r2SCAN+U and HSE06 run on langasite-type Ba3Co3(TeO6)(PO4)2 finished: high-frequency relative permittivity = 3.14, ionic dielectric constant ε_ion = 7.91, RI = 1.77, double refraction = 0.042, sub-bandgap reflectance = 0.077, electronic contribution to the polarizability = 33.0 Å³ per formula unit
HSE06 hybrid DFT run on CaMg5Sb4 [P-3m1] finished: high-frequency relative permittivity = 10.1, RI = 3.18, double refraction = 0.101, sub-bandgap reflectance = 0.272, electronic contribution to the polarizability = 48.5 Å³ per formula unit
r2SCAN meta-GGA run on Ba2PO3N [Pnma] finished: high-frequency relative permittivity = 3.62, ionic dielectric constant ε_ion = 11.7, RI = 1.90, double refraction = 0.014, sub-bandgap reflectance = 0.097, electronic contribution to the polarizability = 12.5 Å³ per formula unit
HSE06 hybrid DFT run on CuMnHfS4 [Imma] finished: high-frequency relative permittivity = 13.5, RI = 3.68, double refraction = 0.497, sub-bandgap reflectance = 0.328, electronic contribution to the polarizability = 25.7 Å³ per formula unit